rev-vdW-DF2 predicts that ScBN2 (space group Pmma) has a lowest q = 0 optical phonon frequency ν_opt (minus sign if imaginary) of -269.4 cm⁻¹.
HSE06 gives Br₂GeI₂Rb₂ (space group I4/mmm) ((001) in-plane biaxial strain of -2%) a cell parameter a of 5.425 Å, a cell length c of 18.67 Å, a mass density of 3.972 g cm⁻³, an average nearest-neighbor distance ⟨dNN⟩ of 3.089 Å, a shortest Ge–neighbor distance in the first coordination shell of 2.713 Å and a longest center-to-vertex distance in the Ge coordination polyhedron of 3.033 Å.